Computed values

Formula & Case & Functional & Remark & log10 of the uptake rate on TiC(100) over that on SiO$_2$ at 250 °C & log10 of the uptake rate on TiC(100) over that on SiO$_2$ at 400 °C & log10 of the uptake rate on TiC(100) over that on SiO$_2$ at 550 °C \\
\hline
bare TiC(100) versus amorphous SiO$_2$ with 4.1 OH per nm² & initial uptake of MoCl5 with no inhibitor, P$_{prec}$ = 10 Pa & transition-state theory on r²SCAN+rVV10 (no better than guessing on published processes) & this method missed its lab check on sticking probabilities; first steps on ideal surfaces, not a film's selectivity; one patch of a glass that a learned potential made; the slab has a lower form; this approach missed its lab check on selectivity; uptake on SiO2 may be too low; uptake on TiC(100) may be too high & 1 & 1.8 & 2.2 \\